Calculated properties

SrYCuTe3 [P21/m] was studied in r2SCAN+rVV10, where its m<sub>e</sub>* equals 0.44 m_e.
Within DFT (r2SCAN), MgPtSc<sub>2</sub>O<sub>6</sub> [R-3] is found to have a m<sub>e</sub>* of 3.20 m_e.
NaIn2WF8 [C2/m] was studied in r2SCAN+U, where its m<sub>e</sub>* equals 0.81 m_e.
olivine LiCoPO<sub>4</sub> was studied in r2SCAN+U, where its m<sub>e</sub>* equals 20.00 m_e.
Within DFT (r2SCAN), AlNbO<sub>4</sub> [C2/m] is found to have a m<sub>e</sub>* of 2.30 m_e.
Within r2SCAN+rVV10, C<sub>5</sub>H<sub>6</sub>N<sub>6</sub> [P2/c] is found to have a m<sub>e</sub>* of 7.00 m_e.
Within r2SCAN+rVV10, K<sub>2</sub>CdZr(C<sub>2</sub>O<sub>4</sub>)<sub>4</sub>·8H<sub>2</sub>O [I-4] is found to have a m<sub>e</sub>* of 13.00 m_e.
CrF3 [R-3c] was studied in r2SCAN+U, where its m<sub>e</sub>* equals 1.80 m_e.
Within DFT (r2SCAN), Rb<sub>2</sub>TeO<sub>4</sub> [C2/m] is found to have a m<sub>e</sub>* of 0.62 m_e.
Al<sub>2</sub>SiTe<sub>6</sub> [C2/c] was studied in r2SCAN+rVV10, where its m<sub>e</sub>* equals 1.20 m_e.
Within DFT (r2SCAN), BaLa<sub>2</sub>MnS<sub>5</sub> [I4/mcm] is found to have a m<sub>e</sub>* of 0.61 m_e.
Within r2SCAN+rVV10, Sr<sub>5</sub>SnSe<sub>6</sub> [C2/m] is found to have a m<sub>e</sub>* of 0.41 m_e.
BaNiS<sub>2</sub> [Cmcm] was studied in DFT (r2SCAN), where its m<sub>e</sub>* equals 0.68 m_e.
Within r2SCAN+rVV10, Na<sub>2</sub>LaHoTe<sub>4</sub> [P2/m] is found to have a m<sub>e</sub>* of 0.52 m_e.
Within r2SCAN+U+rVV10, Ni(NO<sub>3</sub>)<sub>2</sub>·6H<sub>2</sub>O [P-1] is found to have a m<sub>e</sub>* of 12.00 m_e.
Y<sub>2</sub>BiSbO<sub>8</sub> [Cmmm] was studied in DFT (r2SCAN), where its m<sub>e</sub>* equals 0.35 m_e.